First-principles data

1. ScSbSe3 (P21/m): HSE06+D3(BJ) calculated lowest direct bandgap 1.298 eV, directional harmonic mean hole mass ⟨1/m_h*⟩⁻¹ 0.479 m_0
2. HgZn4SSe4 (I-4m2): Stillinger-Weber (force field) lowest zone-center optical phonon frequency (negative if imaginary) 47.46 cm^-1
3. Ti2Rh4SiGe (Cmmm), +1.5% biaxial strain in the (001) plane, other dimensions held: LDA mean density of states in a window of roughly ±0.2 eV centred on E_F 0.482 states/eV per atom
4. potassium silver yttrium iodide (K2AgYI6) (R3): r²SCAN directional harmonic mean hole mass ⟨1/m_h*⟩⁻¹ 0.847 m_0